Compound & Case & Theory & Remark & Overall reaction energy per atom removed [eV] \\
\hline
amorphous AlF₃ model & reaction Al* + 3 F* + 3 HBr(g) → Al vacancy + AlBr3(g) + 3 HF(g) at a top Al atom (originally bonded to 5 F), 1.39 nm² cell & HSE06-D3(BJ)//r2SCAN+rVV10 & r2SCAN+rVV10 missed its lab check on which materials etch; one site of one small amorphous model & 4.32 \\